{"compound": "tetragonal Na3CuTa4O12", "space_group": "P42/nmc, no. 137", "method": "r2SCAN meta-GGA", "bulk modulus [GPa]": 168}
{"compound": "MgPdF6 (0001)/rhombohedral Al2O3 (0001) interface, fit 2", "method": "r2SCAN+rVV10 with HSE06 band edges", "valence offset (film less substrate) [eV]": -2.32, "conduction offset (film less substrate) [eV]": -6.28}
{"compound": "hexagonal Mo7C3", "space_group": "P63, no. 173", "system": "partner: Zn(0001)", "method": "r2SCAN meta-GGA", "work of adhesion to Zn(0001) by r2SCAN [J/m²]": 2.94, "wetting ratio with Zn(0001) by r2SCAN": 3.77}
{"compound": "Fd-3m ZrMo2(110) on Pnma CaSnO3(100)", "method": "r2SCAN+rVV10", "shortest distance across [Å]": 2.03, "interface dipole [eV]": 0.107}
{"compound": "TiTe2 (0001)/ZrCl2 (0001) junction", "method": "r2SCAN+rVV10", "remark": "this method failed a lab check: work of separation", "work of separation [J/m²]": 0.250}
{"compound": "CaTiO3 (001)/YScO3 (100) junction", "method": "r2SCAN+rVV10", "work of separation [J/m²]": 2.92, "shortest distance across [Å]": 1.95, "interface dipole [eV]": 0.134}
{"compound": "BaSnO3 (100)/Cu2O (110) junction, fit 2", "method": "r2SCAN+rVV10", "shortest distance across [Å]": 1.92, "interface dipole [eV]": 0.181}
{"compound": "trigonal CsRb2LuNb2O8", "space_group": "P-3m1, no. 164", "system": "(01-11)-oriented surface", "method": "r2SCAN meta-GGA", "surface energy [J/m2]": 0.45}
{"compound": "Ti9C4", "space_group": "P31m", "system": "compare: mixture", "method": "DFT-LDA", "volume in LDA [Å³ per atom]": 12.81, "formation energy in LDA [eV per atom]": -0.594, "largest moment on an atom in LDA [μB]": 0.00}
{"compound": "CuZn2GaO4", "space_group": "Pmn21", "method": "r2SCAN meta-GGA", "density [g/cm³]": 5.76, "energy above competing phases [meV/atom]": 102, "cohesive energy [eV/atom]": 4.12}
{"compound": "NaCl (100)/AlSb (100) interface", "method": "r2SCAN+rVV10 with HSE06 band edges", "valence offset (film less substrate) [eV]": -4.61, "conduction offset (film less substrate) [eV]": 0.520}
{"compound": "RbF (100)/Ba3P2O8 (0001) interface", "method": "r2SCAN+rVV10 with HSE06 band edges", "valence offset (film less substrate) [eV]": -2.11, "conduction offset (film less substrate) [eV]": -1.42}
{"compound": "a-Be2Y2O5/4H-SiC interface", "method": "dielectric-dependent PBE0", "remark": "a learned potential made the glass", "theoretical insulator gap [eV]": 6.58}
{"compound": "Zr(0001) on Sc2O3(110) (bixbyite structure)", "method": "r2SCAN+rVV10 with HSE06 band edges", "electron barrier [eV]": 1.13}
{"compound": "tetragonal Ge2SiAs4", "space_group": "I-4, no. 82", "method": "r2SCAN meta-GGA", "density [g/cm³]": 4.90, "energy above competing phases [meV/atom]": 66, "cohesive energy [eV/atom]": 3.43}
{"compound": "GdTaO4 (010)/trigonal La2O3 (0001) interface", "method": "r2SCAN+rVV10 with HSE06 band edges", "remark": "4f levels left out", "valence offset (film less substrate) [eV]": -1.55, "conduction offset (film less substrate) [eV]": -1.22}